Sc2Te2Se [Cc] / DFT-HSE06 / energy of mixing from Sc2Se3 and Sc2Te3 in the R-3c structure: 27.37 meV/atom